Q: What does r2SCAN give for the 15 O atoms (those within 4 Å of the defect) at an O vacancy (charge 0; the missing O was bonded to 1 In, 2 Ga and 1 Zn; nearest metals In at 1.6 Å, Ga at 2.0 Å, Zn at 2.1 Å, Ga at 2.2 Å and Zn at 3.6 Å) in amorphous mixed oxide of indium, gallium and zinc in the atomic proportions 1:3:2 (remark: not checked against measurements; a learned potential made the glass)?
A: The initial-state ⟨EB(defect) − EB(no defect)⟩ for the O 1s level of the same atoms is 0.06 eV.